First-principles data

Q: What does r2SCAN give for MgSc2S3 (I4/mmm)?
A: The contrast of the reflectance between polarisations at 555 nm is 5 points.

Q: What does r2SCAN give for Ti4O3N (Pm-3m)?
A: The contrast of the reflectance between polarisations at 555 nm is 0 points.